At the B2GP-PLYP-D3(BJ)//ωB97X-D3(BJ) level, the gas-phase dissociation Ga(NH2)(NHtBu)2 → Ga(NH2)(NHtBu) + NHtBu (remark: not checked against measurements) shows a BDE at 0 K of 3.60 eV.

According to CCSD(T)//ωB97X-D3(BJ), cleavage of the TiF3(CO)–F bond in gas-phase TiF4(CO) (remark: not checked against measurements) has a BDE at 0 K of 5.62 eV.

At the r2SCAN-D4//ωB97X-D3(BJ) level, the gas-phase dissociation Y(vinyl)3 → Y(vinyl)2 + C2H3 (remark: not checked against measurements) shows a BDE at 0 K of 3.29 eV.

According to r2SCAN-D4//ωB97X-D3(BJ), the gas-phase dissociation ZrH(iPr)3 → ZrH(iPr)2 + iPr (remark: not checked against measurements) has a BDE at 0 K of 2.52 eV.